{"formula": "reaction AlH3(N(CH3)3)* → AlH3* + N(CH3)3* on Mo(110) precovered with 10.7 F per nm²", "case": "lateral cell area: 1.12 nm²", "xc": "r²SCAN+rVV10//rev-vdW-DF2", "remark": "the same calculation in rev-vdW-DF2 missed its lab check on clean surfaces' barriers; the layer rearranges into a higher form than its reference, and a lower one may exist; an adsorbed state may be short-lived; it may split as it lands; the layer has a lower arrangement that the search missed; the barrier may be too high, as the path starts above the reactants' lowest state; only an estimate, as no saddle converged", "activation energy (E_a) relative to the adsorbed reactant state [eV]": 1.81}
{"formula": "reaction RuO(dmpd)* → RuO* + dmpd* on Ru(10-15)", "case": "dmpd: 2,4-dimethylpentadienyl", "xc": "rev-vdW-DF2", "remark": "this method missed its lab check", "activation energy (E_a) relative to the adsorbed reactant state [eV]": 0.24}
{"formula": "*CHCHCHCHCHCHO → *CHCHCHCHCHCO + *H over Rh(111)", "xc": "RPBE//rev-vdW-DF2", "activation energy (E_a) relative to the adsorbed reactant state [eV]": 0.45}
{"formula": "the reaction SiHF* → SiF* + H* on Ir(211)", "xc": "rev-vdW-DF2", "remark": "this method missed its lab check; the saddle is mainly another motion than the bond's breaking", "activation energy (E_a) relative to the adsorbed reactant state [eV]": 0.06}
{"formula": "the reaction AlH2(CH3CH(CH3)O)* → AlH(CH3CH(CH3)O)* + H* on Al-terminated γ-TiAl(110)", "xc": "optB88-vdW//rev-vdW-DF2", "remark": "the same calculation in rev-vdW-DF2 missed its lab check; the saddle has no imaginary mode on a rigid slab", "activation energy (E_a) relative to the adsorbed reactant state [eV]": 0.08, "E_TS relative to the gas-phase reactant [eV]": -2.31}
{"formula": "reaction Cu(hfac)(vtms)* → Cu(CF3C(O)CC(CF3)O)(vtms)* + H* on Al-terminated θ-CuAl2(001)", "case": "hfac: hexafluoroacetylacetonate, vtms: vinyltrimethylsilane, SiC5H12", "xc": "rev-vdW-DF2", "remark": "this method missed its lab check; it probably has a faster way to split", "activation energy (E_a) relative to the adsorbed reactant state [eV]": 1.68, "E_TS relative to the gas-phase reactant [eV]": -1.67}